Task: estimate the transition-state theory on RPBE//r2SCAN+rVV10 result for the reaction O-Co(C5H5)* + N2H4 → O-Co(NHNH2)* + CpH (co-reactant's ligand exchange; following O-H* + CoCp2 → O-Co(C5H5)* + CpH; the grafted Co is bonded to one O and one OH of the surface) on alpha-cristobalite SiO₂ (101) surface, single silanol coverage 4.9 /nm² (1.63 nm² surface cell) (remark: r2SCAN+rVV10 missed its lab check on barriers; a lower path may exist; a spin crossing wasn't calculated; the products lie above the transition state; the reference surface isn't in its lowest form).
Answer: log10 of the surface reaction rate constant in s⁻¹, starting from the adsorbed state, at 100 °C -4.5, log10 of the surface reaction rate constant in s⁻¹, starting from the adsorbed state, at 200 °C -0.9, log10 of the surface reaction rate constant in s⁻¹, starting from the adsorbed state, at 300 °C 1.5 and log10 of the surface reaction rate constant in s⁻¹, starting from the adsorbed state, at 400 °C 3.2

Q: What does transition-state theory on rev-vdW-DF2//r2SCAN+rVV10 give for the reaction Ga(CH3)2* → GaCH3* + CH3* (decomposition of an adsorbed fragment; the group's CH3 moves to a surface Ge atom that is three or more bonds from its site, and its Ga atom bonds to a surface Ge atom that is bonded to its site) at neighbouring atoms of two dimers in one row (Ge-Ga(CH3)2 and Ge-CH3) on otherwise clean Ge(001)-2×1 (2.56 nm² cell) (remark: r2SCAN+rVV10 missed its lab check on barriers; a lower path may exist; the surface rearranged as it relaxed)?
A: The log10[k(300 °C)/s⁻¹] is 6.1, the log10[k(400 °C)/s⁻¹] is 6.9 and the log10[k(500 °C)/s⁻¹] is 7.5.

Task: estimate the transition-state theory on HSE06-D3(BJ)//r2SCAN+rVV10 with a CCSD(T) cluster correction result for the etch step (*Si)3Si• + PF5(g) → (*Si)3SiF + PF4(g) (the dangling bond taking F from PF5) on Si(111) capped by a monolayer of F, one on each topmost Si (1.15 nm² surface cell) (remark: this method missed its lab check on barriers; semilocal DFT tends to lower or remove radicals' barriers).
Answer: log10 of the surface reaction rate constant in s⁻¹ at 25 °C, from the adsorbed state -9.2 and log10 of the surface reaction rate constant in s⁻¹ at 250 °C, from the adsorbed state -0.1

Q: What does transition-state theory on HSE06-D3(BJ)//r2SCAN+rVV10 give for the etch step (*N)2(*NH)SiF + HF(g) + H2O(g) → (*N)(*NH)SiF2 + *NH + H2O(g) (HF breaking the Si-N back bond (to *N), with H2O as the proton's relay) on β-Si₃N₄(0001) (F: 6.0 nm⁻², NH: 6.0 nm⁻²) (1.50 nm² surface cell) (remark: r2SCAN+rVV10 missed its lab check on barriers)?
A: The log10 k (k in s⁻¹, reaction from the adsorbed state, 25 °C) is -11.7, the log10 k (k in s⁻¹, reaction from the adsorbed state, 250 °C) is -2.3 and the log10 k (k in s⁻¹, reaction from the adsorbed state, 600 °C) is 2.6.